Computed values

α-quartz silica, P-on-O substitution (P_O), charge 0, spin 1/2, about C1 symmetry, nucleus: O with 2 Si at 1.61 Å, 3.08 Å from the atom with the most spin / PBEsol on HSE06 geometries / isotropic ¹⁷O hyperfine coupling a -13.4 MHz / axial ¹⁷O hyperfine coupling b (A∥ = a + 2b) -3.02 MHz / quadrupole coupling eQVzz/h of ¹⁷O -5.29 MHz / net spin on the atom (in its Voronoi cell) 0.029 electrons
baddeleyite-type hafnium oxide, Cu interstitial (Cu_i), charge 0, spin 1/2, about C1 symmetry, nucleus: O with 1 Cu at 1.96 Å and 3 Hf at 2.11 to 2.16 Å, 1.96 Å from the atom with the most spin / DD-PBE0 on HSE06 geometries (remark: this charge is never the stable one) / isotropic ¹⁷O hyperfine coupling a -27.5 MHz / axial ¹⁷O hyperfine coupling b (A∥ = a + 2b) -11.2 MHz / quadrupole coupling eQVzz/h of ¹⁷O -1.85 MHz / net spin on the atom (in its Voronoi cell) 0.068 electrons